Computed values

Within DFT (PBE), a sheet of ReSSe is found to have an electron work function of 4.3 eV. A nanosheet of TiSSe was studied in DFT-LDA, where its electron work function equals 5.6 eV. A sheet of Mn4Se3Te (+1.5% uniaxial strain along a shortest lattice vector) was studied in DFT (PBEsol) (remark: doubtful), where its electron work function equals 4.2 eV. Within DFT (PBE), a sheet of TiSe2 (-1% biaxial strain in its plane) is found to have an electron work function of 5.3 eV. Within HSE06 hybrid DFT, a sheet of I (remark: doubtful: this k-mesh is coarse for a metal) is found to have an electron work function of 6.0 eV. A nanosheet of NbWSe₄ was studied in r²SCAN+rVV10, where its electron work function equals 5.5 eV. A sheet of VWS2Se2 (+4% uniaxial strain in its plane, at right angles to a shortest lattice vector, other dimensions held) was studied in DFT (PBE) (remark: doubtful), where its electron work function equals 5.8 eV. Within rSCAN, a nanosheet of YCI (+1.2% biaxial strain in its plane) is found to have an electron work function of 4.5 eV. A nanosheet of MoReTe₄ was studied in DFT (PBE), where its electron work function equals 4.4 eV. Within DFT-LDA, a nanosheet of TiTaS₂Te₂ is found to have an electron work function of 4.9 eV. A sheet of NbSe2 was studied in DFT-LDA, where its electron work function equals 5.8 eV. Within DFT (PBE), a nanosheet of Cu₂Sb₂Se₅ (-1% biaxial strain in its plane) is found to have an electron work function of 4.9 eV. Within DFT (PBEsol), a nanosheet of ZrSnSe₄ (-1.6% biaxial strain in its plane) is found to have an electron work function of 5.7 eV. Within DFT (PBEsol), a nanosheet of nickel(II) oxide is found to have an electron work function of 5.0 eV. Within r2SCAN meta-GGA, a nanosheet of NbSeTe is found to have an electron work function of 5.3 eV. Within DFT (PBEsol), a nanosheet of HfSnS₂Se₂ (+3% biaxial strain in its plane) is found to have an electron work function of 6.1 eV. Within DFT (PBEsol), a nanosheet of HfSnSe₄ is found to have an electron work function of 5.8 eV. A sheet of TaSnSe2S2 was studied in r2SCAN meta-GGA, where its electron work function equals 5.3 eV. Within DFT (PBEsol), a sheet of NbZrS2Te2 is found to have an electron work function of 4.7 eV. Within r2SCAN meta-GGA, a nanosheet of TaMoS₂Se₂ (+2% biaxial strain in its plane) is found to have an electron work function of 5.8 eV. A sheet of HfSTe (on the lattice of ReSTe) was studied in r2SCAN meta-GGA (remark: doubtful), where its electron work function equals 4.0 eV. Within DFT (PBE), a nanosheet of carbon (remark: doubtful) is found to have an electron work function of 4.2 eV. Within DFT-LDA, a sheet of VMoS4 is found to have an electron work function of 6.1 eV. Within HSE06 hybrid DFT, a nanosheet of NaF₂ (remark: doubtful: this k-mesh is coarse for a metal) is found to have an electron work function of 6.3 eV. Within MS2, a nanosheet of GeBi₂Te₄ (+6% biaxial strain in its plane) (remark: doubtful) is found to have an electron work function of 5.1 eV. Within DFT (PBEsol), a nanosheet of CrTaSe₄ (-0.8% uniaxial strain along a shortest lattice vector) is found to have an electron work function of 5.0 eV. Within WC, a sheet of WReSSe3 (+1.5% biaxial strain in its plane) (remark: doubtful) is found to have an electron work function of 4.4 eV. A nanosheet of MoReS₂Se₂ was studied in DFT (PBE), where its electron work function equals 4.3 eV. Within DFT (PBE), a sheet of FeSe (-1.6% biaxial strain in its plane) (remark: doubtful) is found to have an electron work function of 4.3 eV. A nanosheet of ordered ReS₀.₅Se₁.₅ was studied in RPBE (remark: doubtful), where its electron work function equals 4.0 eV. A nanosheet of Ga₂SeTe₂ was studied in HSE06 hybrid DFT (remark: doubtful: this k-mesh is coarse for a metal), where its electron work function equals 5.6 eV. A sheet of WReSe4 was studied in DFT (PBEsol), where its electron work function equals 4.7 eV.